Formula	Symmetry	Case	Theory	Remark	Result
MnCo10B3	Fm-3m	interstitial F	r²SCAN	with a doubt in its output	binding energy of one added F atom 1.16 eV
palmierite-type lead orthovanadate(10-11) surface	-	-	r²SCAN	-	surface energy 0.3 J/m²
LaGaTe2	#11	-	r²SCAN	-	net moment 0.0 μB per atom
LaMn2Si2(1 0 3) surface	#139	-	r²SCAN	-	work function 3.5 eV